Computed values

We ran PET-OMAD-S (machine-learned potential) on SrScAg$_2$ [P4/mmm] and found that its compression modulus is 50 GPa.
When YAuInAl$_4$ [P4/mmm] is calculated with DFT-PBEsol, the compression modulus is 83 GPa.
When ilmenite-type calcium metaplumbate is calculated with hybrid DFT (HSE06), the compression modulus is 120 GPa.
When VRuP [F$\bar{4}$3m] is calculated with PET-MAD-S 1.6 (machine-learned potential), the compression modulus is 199 GPa.
When KNiF$_2$Cl$_2$ [P4/mmm] is calculated with PET-OMat-S (machine-learned potential), the compression modulus is 41 GPa.
When ZrTiNb2N4 [Pmmm] is calculated with SevenNet-l3i5 (machine-learned potential), the compression modulus is 276 GPa.
We ran HSEsol on ZrNbMo4 [P-3m1] and found that its compression modulus is 230 GPa.
We ran DFT-PBEsol on PtCoNi$_2$Si$_2$ [P4mm] and found that its compression modulus is 229 GPa.